DFT results

According to r2SCAN+rVV10, the face-centered cubic Al(100)/hexagonal TiB2(10-12) interface, fit 3 has a work of separation of 3.02 J/m², a shortest distance across of 2.21 Å and a contact potential of 0.968 eV.

According to r2SCAN+rVV10, R-3c CaCO3(10-14) on P3221 SiO2(10-10) has a shortest distance across of 1.66 Å.

According to r2SCAN+rVV10, the cubic NiMnSb(100)/orthorhombic Sr3As4(110) interface has a shortest distance across of 2.35 Å and an interface dipole of 0.578 eV.

At the HSE06 with r2SCAN's spin-orbit shift level, monolayer ScOBr stacked on monolayer PtSe2 shows a calculated lower sheet's gap of 1.74 eV and a calculated upper sheet's gap of 4.83 eV.

According to DFT (r2SCAN), the ReW–HfO2 interface (remark: a learned potential made the glass; this method failed a lab check: effective work function on HfO₂) has an effective work function of 3.91 eV.

According to r2SCAN+rVV10, the cubic TiC(100)/cubic AlP(110) interface has a shortest distance across of 1.85 Å and an interface dipole of 0.398 eV.

According to r2SCAN+rVV10, the tetragonal PdHg(110)/CsCl-type HoMg(110) interface has a work of separation of 2.74 J/m², a shortest distance across of 2.71 Å and a contact potential of 0.709 eV.

According to r2SCAN+rVV10, the NbTe2Br2 homobilayer has a normal stiffness of 38.2 GPa/nm, a shear stiffness of 10.7 GPa/nm and a gap between the layers' outermost nuclei of 2.33 Å.